IrBaGe₃ [#107]
functional: DFT (r2SCAN)
calculated band gap: 0.00 eV

TlNa₂Sb [#225]
functional: hybrid DFT (HSE06)
calculated band gap: 0.79 eV

GaNiCo₃Fe₂Si [#31]
functional: DFT (r2SCAN)
calculated band gap: 0.00 eV

Cs₂AsTe₃ [#14]
functional: r2SCAN+rVV10
calculated band gap: 1.03 eV

AgNdCl₄ [#2]
functional: r2SCAN+rVV10
remark: 4f levels left out
calculated band gap: 3.73 eV

PbSr₃Se₃S [#221]
functional: DD-RSH-CAM with spin-orbit coupling
calculated band gap: 0.78 eV

Ba3Co(CN)3 [P63/m]
functional: G0W0 with spin-orbit coupling
calculated band gap: 1.42 eV

Cs2TeO3 [P321]
functional: hybrid DFT (HSE06)
calculated band gap: 4.71 eV

Ba2Sc6Te9 [P-62m]
functional: DFT (r2SCAN)
calculated band gap: 0.00 eV

MgK₄O₃ [#9]
functional: hybrid DFT (HSE06)
calculated band gap: 3.28 eV

ScCa₂SbN₄ [#13]
functional: hybrid DFT (HSE06)
calculated band gap: 2.66 eV

TiLi₂S₃ [#12]
functional: DD-RSH-CAM
calculated band gap: 1.88 eV

V₂Al₆ScBe₂CsO₁₈ [#166]
functional: hybrid DFT (HSE06)
calculated band gap: 4.39 eV

Ir₈MgBa₇F₄₈ [#2]
functional: hybrid DFT (HSE06)
calculated band gap: 2.00 eV

Na7Mg8CdOF23 [Pm]
functional: r2SCAN+rVV10
calculated band gap: 3.65 eV

HoPd2Pb [Fm-3m]
functional: DFT (r2SCAN)
remark: 4f levels left out
calculated band gap: 0.00 eV

NiNbO4 [P-1]
functional: DFT (r2SCAN)
calculated band gap: 0.48 eV

BeCuAgGeTe₄ [#82]
functional: hybrid DFT (HSE06)
calculated band gap: 1.19 eV

Bi3SbSe6 [P21/m]
functional: r2SCAN+rVV10
calculated band gap: 0.90 eV

NiTiP₂O₈ [#12]
functional: DFT (r2SCAN)
calculated band gap: 1.72 eV

Ba₃H₂Si₂O₆ [#164]
functional: hybrid DFT (HSE06)
calculated band gap: 5.75 eV

InSeO₅H [#62]
functional: DFT (r2SCAN)
calculated band gap: 3.13 eV

HfMgCa₅O₈ [#71]
functional: hybrid DFT (HSE06)
calculated band gap: 5.80 eV

Sn₅InFe₅MnSc [#65]
functional: DFT (r2SCAN)
calculated band gap: 0.00 eV